Compound, Case, Theory, Remark, Energy of reaction with all species adsorbed separately [eV]
the reaction Al(acac)(CH3)2* → Al(acac)(CH3)* + CH3* on Ru(10-11), acac: acetylacetonate, r2SCAN+rVV10//rev-vdW-DF2, this method puts whole depositions too far uphill, -0.62